Calculated properties

Be(BF4)F (Cc) (gap: HSE06, wavelength: 150, thickness: 500) was studied in r²SCAN+rVV10 with independent particles and HSE06's gap, at long wavelengths, where its long-wave refractive index by independent particles equals 1.33 and its long-wave birefringence by independent particles equals 0.005.